DFT results

DFT-HSE06 run on Bi on In's site in free-standing monolayer InSe (remark: such values missed their lab check) finished: (+/0) thermodynamic transition level above the valence band edge = 0.52 eV, (+/0) thermodynamic transition level below the conduction band edge = 1.75 eV, Fermi-level position of the +1/0 charge-state transition, with the vacuum level as zero = -5.92 eV, (0/-) thermodynamic transition level above the valence band edge = 2.48 eV, (0/-) thermodynamic transition level below the conduction band edge = -0.21 eV, Fermi-level position of the 0/-1 charge-state transition, with the vacuum level as zero = -3.95 eV
ωB97X-D3(BJ) run on gaseous Mg(SH)⁺, singlet, cation of: (sulfanyl)magnesium finished: zero-point energy = 0.238 eV